Simulation summary

At the PBEsol level, Ta2N2PF (Pc) (remark: doubtful: it includes the strain energy of another functional's geometry) shows a formation energy from the elements of -1.32 eV per atom.

At the TPSS level, tetragonal ZrTaN2 (P4/mmm, tetragonal) (remark: doubtful: it includes the strain energy of another functional's geometry) shows a formation energy from the elements of -1.36 eV per atom.

According to PET-MAD-S 1.6+D3(BJ) (machine-learned potential), rhombohedral YInN2 (R3m, rhombohedral) has a formation energy from the elements of -0.92 eV per atom.

At the PET-OMAD-S (machine-learned potential) level, Cs2CuAlBr6 (P4/mmm) shows a formation energy from the elements of -1.28 eV per atom.

According to r²SCAN, trigonal ordered SnS1.5Se0.5 (P3m1, trigonal) (remark: doubtful: it includes the strain energy of another functional's geometry) has a formation energy from the elements of -0.48 eV per atom.

At the PET-MAD-S 1.6 (machine-learned potential) level, orthorhombic Ti3Hf2SiCN3 (Imm2, orthorhombic) shows a formation energy from the elements of -1.31 eV per atom.

When LiHF2 (R-3m) is measured, the formation enthalpy is -225.22 kcal/mol (298 K). At the r2SCAN+D4 level, rhombohedral LiHF2 (lithium bifluoride) (R-3m, rhombohedral) shows a formation energy from the elements of -2.49 eV per atom.

According to SevenNet-0 (machine-learned potential), orthorhombic GaInSeTe (Fmmm, orthorhombic) has a formation energy from the elements of -0.41 eV per atom.

At the PET-MAD-S 1.6+D3(BJ) (machine-learned potential) level, trigonal Ga4TeSeS2 (P3m1, trigonal) shows a formation energy from the elements of -0.65 eV per atom.

At the r2SCAN+rVV10 level, monoclinic WGeO4 (P2/c, monoclinic) shows a formation energy from the elements of -1.89 eV per atom.

At the LDA level, tetragonal Bi2ReBa (I-4m2, tetragonal) (remark: doubtful: it includes the strain energy of another functional's geometry) shows a formation energy from the elements of 0.10 eV per atom.

At the PBEsol level, Hg3SeTe2 (I-4m2) shows a formation energy from the elements of -0.15 eV per atom.

According to SevenNet-0 (machine-learned potential), trigonal CdSiCS (P3m1, trigonal) has a formation energy from the elements of 0.03 eV per atom.

At the SevenNet-0 (machine-learned potential) level, Co4NiAl5 (P4/m) shows a formation energy from the elements of -0.65 eV per atom.

According to MACE-MPA-0 (machine-learned potential), hexagonal Ag5Ba (P6/mmm, hexagonal) has a formation energy from the elements of -0.10 eV per atom.

According to AM05, TiMoRu2 (P4/mmm) (remark: doubtful: it includes the strain energy of another functional's geometry) has a formation energy from the elements of -0.24 eV per atom.

According to r²SCAN, HfTiV2O8 (Cmm2) has a formation energy from the elements of -3.11 eV per atom.

According to PBEsol, B2 RuV has a formation energy from the elements of -0.21 eV per atom.

At the optB88-vdW level, hexagonal SnWS4 (P-6m2, hexagonal) (remark: doubtful: it includes the strain energy of another functional's geometry) shows a formation energy from the elements of -0.46 eV per atom.

According to LDA, a sheet of ZrTe5 (remark: doubtful: it includes the strain energy of another functional's geometry) has a formation energy from the elements of -0.43 eV per atom.

Experimentally, GaPO4 (P3121) has a formation enthalpy of -1413 kJ/mol, or -2.441 eV/atom (trigonal). According to WC, alpha-gallium phosphate (remark: doubtful: it includes the strain energy of another functional's geometry) has a formation energy from the elements of -2.02 eV per atom.

According to PBE, YTaS4 (C2/c) has a formation energy from the elements of -1.36 eV per atom.

At the PET-MAD-S 1.6 (machine-learned potential) level, tetragonal Al3Cu3N2F6 (P-4m2, tetragonal) shows a formation energy from the elements of -1.88 eV per atom.

At the RPBE level, monoclinic NbLiO2S (Cc, monoclinic) (remark: doubtful: it includes the strain energy of another functional's geometry) shows a formation energy from the elements of -1.80 eV per atom.